Calculated properties

| formula | symmetry | theory | energy relative to the composition-weighted average of CsKNa2Te2 and CsKNa2Se2 in their P21/m forms [meV atom⁻¹] |
|---|---|---|---|
| CsKNa2SeTe | Pm | HSE06 | 9.487 |